formula; system; theory; remark; result
free-standing HfO₂ slab (parent phase: monoclinic P21/c, orientation: (111), cation layers: 5); with 1 × (O replaced by 2 Cl) on each face per 49 Å² cell; PBEsol on r²SCAN+rVV10 geometries; not checked against measurements; "γ_surf (mean of both faces, relative to the crystal and free HCl and H2O at 0 K) 0.92 J/m²; ΔE vs. bulk m-phase (P21/c) and free HCl and H₂O at 0 K 279.8 meV per cation; E(products) − E(reactants) per O replaced by 2 Cl when the clean slab reacts with HCl and liberates H₂O -1.452 eV; magnitude of the vacuum-level step across the film 0.00 eV"
cation-anion co-doped Hf₀.₅Zr₀.₅O₂ (La on 12.5% of metal sites, F on 6.25% of anion sites) in the antipolar orthorhombic Pbca phase; stress-free, one quasi-random Hf14Zr14La4O60F4 cell; r²SCAN+rVV10; -; "CN_eff(La) 7.0; mean bond length of lanthanum atoms 2.391 Å; CN_eff(Hf) 6.7; mean bond length of hafnium atoms 2.139 Å; CN_eff(Zr) 6.7; mean bond length of zirconium atoms 2.150 Å"